Computed values

compound & system & method & remark & Ir 4f7/2 binding energy (referenced to the Fermi level, calibrated to one measured line) [eV] & Ir 4f7/2 core-level shift with respect to the substrate line [eV] & initial-state component of the Ir 4f7/2 binding energy shift with respect to the substrate line [eV] & Ir 4f7/2 final-state shift vs. the substrate line [eV] \\
\hline
bare (111)-oriented iridium surface & surface Ir atom (bonded to 9 Ir, and to C of the adsorbate; level with the adsorbate-free surface's top heavy atom; one of 4 alike) beside the adsorbed product of the step CCTBA → CO* + C11H10Co2O5* (CCTBA dissociates at its Co-C bond), areal coverage of 0.98 per square nanometer & r2SCAN ΔSCF on r2SCAN+rVV10 geometries & its lab check passed, but had no case like this; the product may have lower forms & 60.43 & -0.38 & -0.45 & 0.07 \\